Calculated properties

At the DFT-PBEsol level, monoclinic CaMgAu2 (space group C2/m, monoclinic) shows an atomic volume of 21.2 Å³/atom. According to DFT-HSE06, Fe6SnGe (space group P4/mmm) has an atomic volume of 13.8 Å³/atom.